Simulation summary

Calculations on hcp Zn (P63/mmc) with RPBE (remark: not checked against measurements) yield a SF, summed over both spins of 31.8 Å⁻², a Fermi velocity averaged over the Fermi surface of 15.6 ×10⁵ m/s and a DOS at EF of 0.214 states/(eV atom).

With r²SCAN+rVV10, we obtain for an In atom (bonded to 3 Ru of the surface) of reacted InCl3 (split into In (on Ru) and 3 × Cl (on Ru)) on (2×2)-O_hcp/Ru(0001) at θ_O = 0.25 (adsorbed at an areal density of 0.99/nm²) (remark: other products may be lower) a min. In-Ru bond length (to surface) of 3.14 Å, a d_max(In–Ru_surf) of 3.15 Å and a perpendicular height above the outermost heavy atom of the adsorbate-free substrate of 1.6 Å.

Calculations on aqueous-phase [Al(SO4)2(H2O)4]− (octahedral, singlet, ligand bound by 2 sulfuryl O; ligand, in any protonation state: sulfate) with ωB97M-V/SMD//B3LYP-D4 with no outer waters yield an Al IAO atomic charge of 1.45 e, a mean IAO partial charge per coordinated SO4 of -1.50 e, an average intrinsic atomic orbital (IAO) charge per coordinated water molecule of 0.14 e and an intrinsic atomic orbital (IAO) charge of the most positive hydrogen of 0.443 e.

With optB88-vdW//rev-vdW-DF2, we obtain for *Al(C2H5)3Cl → *Al(C2H5)3 + *Cl on theta-CuAl2(001) (Al-terminated) (remark: the same calculation in rev-vdW-DF2 missed its lab check; the saddle is mainly another motion than the bond's breaking) an activation energy (Ea) relative to the adsorbed reactant state of 0.45 eV.

Calculations on the reaction MoH(EtCp)* → Mo(EtCp)* + H* on Mo(110) with RPBE//rev-vdW-DF2 (remark: this method puts whole depositions too far uphill) yield a ΔrE for separately adsorbed species of 0.07 eV.

With PBE0-D3(BJ)/SMD//B3LYP-D4, we obtain for the aqueous cleavage of the Si-Si bond of Si(BH3⁻)(SiH3)(OH)-SiH3 (a cluster model of silicon with boron) by water (direct pathway with no adduct intermediate, in pure water, 3 extra water molecules treated explicitly) (remark: this method missed its lab check) a ΔG‡ at 25 °C (maximum rise in G from the reactants or any prior minimum) of 114.2 kJ mol⁻¹ and a log10 of the reaction rate per bond in 1/s from the Eyring equation for pure water at 25 °C of -7.2.

With RPBE-D3(0) on r²SCAN+rVV10 geometries, we obtain for a single He atom on freestanding graphene with a pore formed by removing one C₆ ring and replacing the 6 edge atoms with O (remark: r2SCAN+rVV10 missed its lab check on the few such cases measured; partly strain, at r2SCAN+rVV10's lattice constant) an energy at the translocation transition state relative to the isolated gas species and membrane of 0.005 eV and an energy barrier Eb for crossing the membrane from the physisorption well of 0.041 eV.

With HSE06 on r²SCAN geometries, we obtain for an O atom (bonded to 4 Ga; 3.50 Å from the defect) at an O vacancy (charge +2; the missing O was bonded to 3 Ga; nearest metals Ga at 2.1 Å, Ga at 2.4 Å, Ga at 3.0 Å, Ga at 3.2 Å and Ga at 3.5 Å) in am-Ga2O3 (remark: such values missed their lab check; a learned potential made the glass; the structure isn't a minimum in HSE06; includes a lasting rearrangement of the glass) a ¹⁷O quadrupolar coupling constant C_Q of 2.84 MHz.

With HSE06, we obtain for ZnCu2Zr3 (Fd-3m) (r²SCAN geometry) a Sharvin conductance per unit area through the (001) plane of 0.413 ×10¹⁵ S/m², a Sharvin conductance per unit area through the (110) plane of 0.412 ×10¹⁵ S/m² and a Sharvin conductance per unit area through the (111) plane of 0.414 ×10¹⁵ S/m².

With r²SCAN+rVV10, we obtain for MoO2Cl2 on AlN(0001), top Al atoms three-quarters NH2-terminated and one-quarter NH3-terminated (coverage 1.00 × 10¹⁴ cm⁻², molecular state) (remark: the slab has an unscreened polarization field) a d_min(Mo_ads-N_surf) of 2.39 Å, a closest H···O hydrogen-bonding contact, surface N-H as donor of 1.94 Å, a largest change in Mo-Cl bond length on adsorption of 0.100 Å and a largest change in Mo-O bond length on adsorption of 0.017 Å.

Calculations on polar orthorhombic (Pca21) ZrO2 with Sn on 6.25% of the cation sites (stress-free, one Zr30Sn2O64 SQS, monodomain, 1 = long axis, 3 = polarization direction with fluorite as the nonpolar reference) with PBEsol (remark: not checked against measurements) yield an elastic constant C11 of 331 GPa, an elastic constant C22 of 368 GPa, an elastic constant C33 of 356 GPa, an elastic constant C23 of 119 GPa, an elastic constant C13 of 94 GPa and an elastic constant C12 of 130 GPa.

Calculations on a top Al atom (originally bonded to 5 F) carrying 2 Cl (the surface has 2 F fewer) on α-AlF3(01-12) at its fivefold-coordinated site (1.92 nm² supercell) with r²SCAN+rVV10 (remark: a state may be metastable) yield a Bader net atomic charge (NAC) of Al of 2.61 e, a total Bader charge on the ligands of -1.59 e, an outward displacement Δz of the aluminum atom of 0.15 Å, a shortest Al–surface bond length of 1.77 Å and a Nb(Al–surface), remaining of 4.

Calculations on the reaction O-[C4H12NSi]* + WF6 → O-WF5* + [C4H12NSi]F at a full inhibitor layer of bis(dimethylamino)dimethylsilane (bound by SiMe2(NMe2)2 + H* → SiC4H12N* + C2H7N; 2.1 per nm²) on amorphous SiO2 with 4.1 OH per 100 Å² of surface (supercell area 1.45 nm², p_gas = 10 Pa) with transition-state theory on rev-vdW-DF2//r²SCAN+rVV10 (remark: not checked against measurements; one patch of a glass that a learned potential made; the slab has a lower form; with estimated vibrations) yield a lg(r_net / s⁻¹) per site, competing pathways excluded, T = 250 °C of -14.5, a lg(r_net / s⁻¹) per site, competing pathways excluded, T = 400 °C of -11.6 and a lg(r_net / s⁻¹) per site, competing pathways excluded, T = 550 °C of -9.6.

Calculations on the Si self-interstitial in β-Si3N4 (net magnetization 1 μB (q = +1), 0 μB (q = 0)) with DD-r²SCAN (remark: the spin is unsure; such values missed their lab check) yield a ΔE_rel at q = +1, initial geometry q = 0 of 1.16 eV, a Huang-Rhys parameter for charge state +1, from the relaxed geometry of charge state 0 of 30, an effective mode energy in charge state +1, one-dimensional +1/0 configuration coordinate of 34 meV, a ΔE_rel at q = 0, initial geometry q = +1 of 0.84 eV, a Huang-Rhys parameter for charge state 0, from the relaxed geometry of charge state +1 of 17 and an effective mode energy in charge state 0, one-dimensional +1/0 configuration coordinate of 41 meV.

Calculations on an O atom (bonded to 2 In and 1 Ga; 3.92 Å from the defect) at an O vacancy (charge +2; the missing O was bonded to 1 In, 1 Ga and 1 Zn; nearest metals Ga at 2.1 Å, In at 2.5 Å, Zn at 2.5 Å, In at 3.3 Å and Ga at 3.4 Å) in underdense amorphous InGaZnO4 of density 4.75 g/cm³ with r2SCAN (remark: not checked against measurements; a learned potential made the glass; without the cell's charged background, about 0.2 eV higher per unit of positive charge; with the core hole its sign may differ) yield an initial-state ΔBE(O 1s) vs. the O mean in the defect-free film of -0.12 eV and an initial-state O 1s core-level binding energy shift relative to the same atom in the defect-free structure of 0.12 eV.

Calculations on Rh(cyclo-CCHCHCHCH)(C2H4)2 adsorbed on the Rh(111) surface with optB88-vdW//rev-vdW-DF2 (remark: the same calculation in rev-vdW-DF2 missed its lab check) yield a formation energy referenced to solid Rh and gas-phase CH4 and H2 of 7.80 eV.

Calculations on the gas-phase dissociation MoCpH(CO)⁺ → MoH(CO)⁺ + Cp with ωB97M-V//ωB97X-D3(BJ) (remark: not checked against measurements) yield a 0 K dissociation energy of 4.29 eV.

Calculations on an isolated neutral Ar–Au atom pair (collision: head-on, energy: CM frame, electronic state: lowest found) with scalar-relativistic CCSD(T) (remark: not checked against measurements) yield a turning-point distance for a collision energy of 1000 eV of 0.620 Å.

With r²SCAN+rVV10, we obtain for CHF3 on clean CoSi2(111) with a Si-Co-Si trilayer termination (coverage 0.91 × 10¹⁴ cm⁻², molecular state) an adsorbate net charge from Bader analysis of -0.04 e and a change in work function on adsorption (ΔΦ) of 0.24 eV.

With rev-vdW-DF2//r²SCAN+rVV10, we obtain for the reaction aniline → NHPh* + H* (by N-H scission, opening one of the surface's Si-Si bonds) on Si(100)-(2×1), with one OH and one H on each dimer, and every OH on the same side of the row (1.18 nm² cell) (remark: r2SCAN+rVV10 missed its lab check on barriers; the saddle covers only part of the step) an energy barrier with respect to the adsorbed state of 1.27 eV and an apparent barrier (transition state vs. separated reactants) of 0.51 eV.

With rev-vdW-DF2, we obtain for the hydrogen transfer step MeC(NiPr)2* + H2O* → MeC(NiPr)(NHiPr)* + OH* on Cu(111) (HiPr-amd: N,N'-diisopropylacetamidine, iPr-amd: N,N'-diisopropylacetamidinate) (remark: this method missed its lab check) a transition-state energy relative to the separately adsorbed reactants of 0.15 eV.

Calculations on the TS3 structure on the Si–O cleavage pathway of Si(OSiH3)(OH)2-OSiH3 (a molecular model of SiO2) reacting with HF in water (1 further explicit water, etchant at 1 mol/L, associative path; at this point: Si-O breaks) with B3LYP-D4/C-PCM yield a Si–O distance to the leaving group of 2.269 Å and an abs(ν_imag) of 146 1/cm.

Calculations on Al-site Sb in ScAl3 (Pm-3m) with LAK + defect scattering theory (remark: not checked against measurements) yield a residual resistivity per atomic percent in the dilute limit of 2.81 μΩ cm per at.%.

Calculations on one H2O molecule in Si52N56H16 supercell representing Si-rich amorphous SiN:H with 13 at% H (lowest-energy interstitial site of one cell, centre 2.38 Å from the nearest pristine host atom, shortest contact with the host H···N 2.06 Å, static configuration) with r²SCAN+rVV10 (remark: the glass is a bond-switching model; for the intact gas, which may also react with the glass) yield an atoms-in-molecules (AIM) net molecular charge of -0.02 e, a max. bond length (molecule) of 0.978 Å, a maximum displacement d_max of any glass atom of 0.15 Å and a glass strain energy of 0.06 eV.

With HSE06 on r²SCAN geometries, we obtain for a Ga atom (bonded to 4 O and 1 H; to 4 O without the defect; 2.18 Å from the defect) at interstitial H (charge -1; as H on metal; nearest metals Ga at 1.6 Å, Ga at 2.2 Å, Ga at 3.0 Å, Zn at 3.1 Å and Zn at 3.3 Å) in amorphous gallium-zinc oxide (1:1 Ga:Zn) (remark: such values missed their lab check; a learned potential made the glass; usually not the lowest form at this charge) a nuclear quadrupole coupling constant C_Q of ⁷¹Ga of 27.4 MHz.

With ωB97M-V/SMD//B3LYP-D4 with 12 explicit outer waters plus a DLPNO-CCSD(T) correction found without them, we obtain for [Ge(OH)4](aq) + C2H6O2(aq) = [Ge(C2H5O2)(OH)3](aq) + H2O (ligand, in any protonation state: ethylene glycol) (remark: not checked against measurements, and ωB97M-V/SMD's mean absolute error on binding constants is 1.8 log units) a log10(Keq) at T = 25 °C of -0.5.

With r²SCAN+rVV10, we obtain for the reaction P (second layer) + Ge (top layer) → P (top layer) + Ge (second layer) (direct exchange between the top two layers; the two bonded atoms swap places directly, with no adatom or vacancy to help) on adsorbate-free Ge-terminated Si(001) surface with 2×1 periodicity (2.36 nm² supercell) (remark: not checked against measurements) an energy of reaction of -0.17 eV.

With a mean-field microkinetic model on optB88-vdW//rev-vdW-DF2 (worse than guessing on published processes), we obtain for the Ir(EtCp)(COD)/H2 thermal ALD process for Ir on Ir(111) (doses: 10 Pa for 2 s then 100 Pa for 10 s, with 5 s purges, cod: 1,5-cyclooctadiene) (remark: this model missed its lab check; the model has no sink for the precursor's carbon, so any that stays limits growth; no growth of Ir, with solid C favoured; that may be false, as this functional puts deposition too far uphill) a net per-cycle Ir growth at 200 °C of 0.00 atoms/nm².

Calculations on a Zn atom (bonded to 4 O at 1.93 to 2.06 Å) in amorphous In-Ga-Zn-O (In:Ga:Zn = 1:3:6) (defect-free, melt-quenched sample 3) with r2SCAN (remark: such values missed their lab check; a learned potential made the glass) yield a zinc-67 quadrupolar coupling C_Q of 27.0 MHz and an EFG tensor asymmetry of 0.47.

With LDA, we obtain for Pca2₁ Hf0.5Zr0.5O2 with 6.25% V on cation sites and 3.12% N on anion sites (stress-free, single Hf15Zr15V2O62N2 special quasirandom structure, collective polarization reversal through the nonpolar tetragonal intermediate) (remark: not checked against measurements) a polarisation switching barrier of 60.7 meV per formula unit, a ΔE between final and initial polarization states, E_final − E_initial, with dopants kept on their original sites of 11.1 meV per formula unit and a spontaneous polarization Ps (half the switched charge along c) of 53.9 μC/cm2.

With RPBE//rev-vdW-DF2, we obtain for MoNI* → MoN* + I* on the Mo/N-terminated β-Mo2N(001) surface (remark: the top lies below the separated reactants or products) an activation energy (Ea) relative to the adsorbed reactant state of 0.33 eV.

Calculations on a Ga atom (bonded to 4 O; 2.49 Å from the defect) at interstitial H (charge -1; as H on metal; nearest metals In at 1.7 Å, Ga at 2.5 Å, Ga at 2.6 Å, Zn at 3.2 Å and Ga at 3.3 Å) in amorphous In-Ga-Zn oxide (In:Ga:Zn = 2:2:1) with HSE06 on r²SCAN geometries (remark: such values missed their lab check; a learned potential made the glass; usually not the lowest form at this charge; includes a lasting rearrangement of the glass) yield a nuclear quadrupole coupling constant C_Q of ⁷¹Ga of 16.9 MHz.